Computed values

formula, symmetry, theory, remark, result
monoclinic Pd5Ag2Bi2, C2/m, r2SCAN, -, Fermi-level density of states 0.56 per eV per atom
orthorhombic TlPbAlF6, Imma, HSE06, -, calculated band gap 5.60 eV
orthorhombic Ca2NiPtZn, Imm2, r2SCAN, "metallic, and in good metals electrons carry most of the heat", bulk modulus divided by modulus of rigidity 2.28; longitudinal wave velocity 4.27 km/s; sound velocity vT (shear mode) 2.25 km/s; vm 2.51 km/s; Debye temp. 276 K; minimum lattice thermal conductivity 0.66 W/(m·K)
monoclinic ordered BBr0.5Cl2.5, Pm, r²SCAN+rVV10, -, nearest-neighbour bond length d(B–Cl) 1.74 angstrom; nearest-neighbour bond length d(B–Br) 1.90 angstrom
monoclinic Eu2V2O7, C2/m, r2SCAN, -, saturation magnetisation μ_0M_s 0.95 T; P(EF) 100 %
TiNiZnAl, F-43m, r2SCAN, -, "abs. cross section per particle volume (small sphere in water, 400–700 nm) 12 μm²/μm³; abs. cross section per particle volume (small sphere in water, 700–1350 nm) 5.6 μm²/μm³"
tetragonal Ti2Ni9Sn, P4/mmm, r2SCAN, -, zz component of the Ti electric-field-gradient tensor in its principal axis system 0.25 ×10²¹ V/m²; Ti quadrupolar asymmetry parameter ηQ 0.00; absolute value of eQV_zz/h at the titanium nucleus 1.49 MHz; highest ν_NQR(Ti) 0.320 MHz; zz component of the Sn electric-field-gradient tensor in its principal axis system 1.85 ×10²¹ V/m²; Sn quadrupolar asymmetry parameter ηQ 0.00
orthorhombic CaLaCuTe3, Cmcm, r²SCAN+rVV10, -, La 5d orbital occupancy per atom 2.0; La 4f orbital occupancy per atom 0.2; mean energy of the filled lanthanum 4f states measured from the valence band edge -1.34 eV; Cu 3d orbital occupancy per atom 9.8; mean energy of the filled copper 3d states measured from the valence band edge -2.05 eV; Te 5s orbital occupancy per atom 1.7
tetragonal Ca2Pd5SnGe2, P4/mbm, r2SCAN, -, zz component of the Ca electric-field-gradient tensor in its principal axis system -2.69 ×10²¹ V/m²; Ca quadrupolar asymmetry parameter ηQ 0.72; absolute value of eQV_zz/h at the calcium nucleus 2.65 MHz; highest ν_NQR(Ca) 0.537 MHz; zz component of the Sn electric-field-gradient tensor in its principal axis system 4.98 ×10²¹ V/m²; Sn quadrupolar asymmetry parameter ηQ 0.00
orthorhombic YZrSi2, Pmc2_1, r2SCAN, -, Fermi-level density of states 0.41 per eV per atom
orthorhombic La5Ge2C2, Pbam, r2SCAN, -, La 5d orbital occupancy per atom 2.0; EF-referenced center of mass of the occupied La 5d partial DOS -2.02 eV; La 4f orbital occupancy per atom 0.2; EF-referenced center of mass of the occupied La 4f partial DOS -1.52 eV; Ge 4s orbital occupancy per atom 1.4; EF-referenced center of mass of the occupied Ge 4s partial DOS -7.75 eV
K3Np2VSe6, C2/m, r²SCAN+rVV10, -, saturation magnetisation μ_0M_s 0.070 T
tetragonal CePuH4, P4/mmm, r2SCAN, -, Fermi-level density of states 0.18 per eV per atom
orthorhombic LaSc2Te4, Cmcm, r²SCAN+rVV10, -, ωp 1.91 eV; root mean square (RMS) electron velocity on the Fermi surface 2.97 ×10⁵ m/s; ρ0λ product 44.6 ×10⁻¹⁶ Ω m²; plasma frequency along the direction where it is lowest 1.36 eV; largest principal value of ωp 2.64 eV; resistivity × MFP along the best axis 26.4 ×10⁻¹⁶ Ω m²
tetragonal Ni3In, I4/mmm, r2SCAN, -, L* value 82; a* coordinate in CIELAB color space 1; yellowness (b*) 10; chroma in the CIE L*a*b* colour space 10
tetragonal Y5SnBi4, I4/m, r²SCAN+rVV10, -, average volume per atom 30.9 Å³ per atom